formula & space group & method & volume [Å³/atom] \\
\hline
C14H16N2O4 & Pc & r2SCAN+rVV10 & 9 \\